First-principles data

crystal  symmetry  system  functional  remark  result
CaMnF6 (010)  C2/m  t_film = 11.4 Å  r²SCAN+rVV10  -  conduction band minimum below the vacuum level 6.01 eV
Zn2WO4  C2/c  -  SOGGA  -  calculated minimum direct energy gap 1.263 eV
Y3Cu2 (100)  Cmmm  t_film = 6.6 Å  r2SCAN  -  average nearest-neighbor distance 2.718 angstrom; slab thickness between the outermost nuclei 4.442 angstrom; min. internuclear distance 2.499 angstrom
PdCuAg3Au3  C2  -  PBEsol  doubtful: it relaxed to a cell whose proportions differ from the given one's by over 8%  density of states N(E) averaged over approximately E_F ± 0.4 eV 0.326 states/eV per atom; mixing energy relative to PdCuAu6 and PdCuAg6 in the I4/mmm structure -34.15 meV/atom
Sc4Rh2PtGa  R-3m  Sn(Ga) center, substituted fraction x = 1/4  HSE06  -  substitution energy E_sub 0.36 eV
ZrSe2Br2  P-1  free-standing 2D crystal, 2-layer-thick film  rVV10  -  cleavage energy 0.31 J/m^2
MoAl4 (100)  I4/m  t_film = 6.5 Å  PBEsol+DMFT  -  calculated VBM–CBM gap 0.00 eV
Ta2NbW3Mo6 (001)  Immm  t_film = 20.1 Å  r²SCAN+SOC  -  density of states N(E) averaged over approximately E_F ± 0.2 eV 0.554 states/eV per atom
RbLiCl2  P4/nmm  Br substituting for Cl (4-fold site), 6.25% Br  HSE06  -  calculated largest energy gap near the Fermi level 5.842 eV; calculated HOMO-LUMO energy gap ΔE_HL 5.842 eV
magnesium telluride (010)  Pmmn  t_film = 7.0 Å  HSE06  -  conduction band minimum below the vacuum level 3.10 eV
YRhAl4Ge2 (11-20)  R-3m  t_film = 6.1 Å  r2SCAN  -  density of states N(E) averaged over approximately E_F ± 0.2 eV 0.394 states/eV per atom
LuSBr  Pmmn  P(S) center, substituted fraction x = 1/8  DD-r²SCANH  -  calculated HOMO-LUMO energy gap ΔE_HL 2.176 eV; net spin magnetization integrated over the cell 1 μB; max. atomic spin moment m_s 0.567 μB
RbTl3La2In2O8  C2/m  -  MACE-MPA-0 (machine-learned potential)  -  polycrystalline shear modulus in the Voigt-Reuss-Hill approximation 27.67 GPa; aggregate Young's modulus Y (VRH) 74.13 GPa; maximum zone-centre phonon frequency ω_max of the modelled cell 449.8 cm^-1; ν_H 0.339; v_L (polycrystal) 3.857 km/s; polycrystalline transverse sound velocity 1.902 km/s
MgSnSi2O6  R3  -  rev-vdW-DF2  -  V/N 13.2 Å3/atom
Ti3Ru (110)  P4/mmm  t_film = 8.6 Å  WC  doubtful: it includes the strain energy of another functional's geometry  γ_surf 2.20 J/m^2
MnCoAlB2 (010)  Amm2  t_film = 7.2 Å  HSEsol  -  net magnetization 0.81 μB per atom
Sc2S  P63mc  neutral N interstitial, 24-atom cell  vdW-DF3-opt1  -  density of states N(E) averaged over approximately E_F ± 0.4 eV 0.815 states/eV per atom
Ta3Pt4  I4/mmm  -  PET-OMAD-S (machine-learned potential)  -  lowest zone-center optical phonon frequency (negative if imaginary) 70.64 cm^-1
Y2Rh3PdIn2  P3m1  In(Y)^{×} center (next to 6 In, 3 Pd and 5 Rh), 32-atom simulation cell, with respect to the elemental phases  r²SCAN+rVV10  -  E_form 1.39 eV
ordered In0.875Ga0.125Te0.25Se0.75  P3m1  v(In)^{×} center (site 6 of 7), 48-atom simulation cell, with respect to the elemental phases  HSE06+D3(BJ)  doubtful: it includes the strain energy of another functional's geometry  E_form 3.12 eV
VPt9Pd2  P4/mmm  Ni(Pt) center (site 4 of 4), substituted fraction x = 1/36  r2SCAN  -  lattice parameter a 3.905 angstrom; cell parameter along the c axis 11.71 angstrom; avg. dopant–NN distance (12 neighbors) 2.705 angstrom; ΔV/V (per-atom volumes) -0.575 %
Sc4RhPd2Ag (10-10)  R-3m  t_film = 6.7 Å  r²SCAN+D3(BJ)  -  work function Φ 3.36 eV
orthorhombic antiperovskite Ba3GeO (100)  -  t_film = 15.1 Å  r2SCAN  -  average nearest-neighbor distance 2.784 angstrom; slab thickness between the outermost nuclei 14.18 angstrom; min. internuclear distance 2.517 angstrom
NbV6Mo2 (100)  C2/m  t_film = 9.1 Å  HSE06  -  density of states N(E) averaged over approximately E_F ± 0.2 eV 0.781 states/eV per atom
CdI2-type hafnium disulphide  -  Mn(Hf) center, substituted fraction x = 1/9  PBEsol  -  net spin magnetization integrated over the cell 3 μB; max. atomic spin moment m_s 3.166 μB
Ti5Sn2  C2/m  v(Ti)^{×} center (site 3 of 3), 28-site supercell, μ_Sn at the Sn-rich limit  PBEsol  -  E_form 1.45 eV
MgHfBi  P4/nmm  -  HSE06  doubtful: it includes the strain energy of another functional's geometry  E_f -0.33 eV atom⁻¹
CsFeMo2O8  P-3  Fe(Mo)^{×} center, 36 atoms per supercell  r2SCAN  not the ground state; doubtful: the result may have an error that comes from the set-up or the analysis  average nearest-neighbor outward relaxation at the defect site -0.175 angstrom; maximum atomic displacement in the host lattice 0.822 angstrom
Pt2CuIn4 (10-11)  R-3m  t_film = 11.0 Å  HSEsol  -  work function Φ 4.00 eV
Ta2IrAl3  P6_3/mmc  Ir(Ta)^{×} center, 36 atoms per supercell  r2SCAN  -  density of states N(E) averaged over approximately E_F ± 0.4 eV 0.462 states/eV per atom
La3CoAl3Sn2  P31m  v(Sn)^{×} center, 27-atom simulation cell, with respect to the elemental phases  SevenNet-l3i5 (machine-learned potential)  -  E_form 1.41 eV
Mg3ZnAl3Ge2  P-62m  -  r²SCAN+rVV10  -  V/N 17.7 Å3/atom